- C$_7$Cr$_2$Ti$_5$ (space group P$\bar{1}$), double counting: fixed, bands: pbesol, kelvin: 600: PBEsol+DMFT at 600 K with a fixed double counting, paramagnetic energy gap from paramagnetic DMFT 0.0 eV, DMFT mass enhancement 1.54, Sommerfeld constant per formula unit calculated within DMFT 24.7 mJ/(mol K²), maximum persistent local magnetic moment along one axis in the paramagnetic state (DMFT) 0.69 μB, highest DMFT-calculated instantaneous local moment along the quantization axis 2.04 μB
- FePd2Al3 (space group P4/mmm), double counting: fixed, bands: r2scan, kelvin: 600: r2SCAN+DMFT at 600 K with a fixed double counting, paramagnetic energy gap from paramagnetic DMFT 0.0 eV, DMFT mass enhancement 1.27, Sommerfeld constant per formula unit calculated within DMFT 8.3 mJ/(mol K²), maximum persistent local magnetic moment along one axis in the paramagnetic state (DMFT) 0.26 μB, highest DMFT-calculated instantaneous local moment along the quantization axis 1.58 μB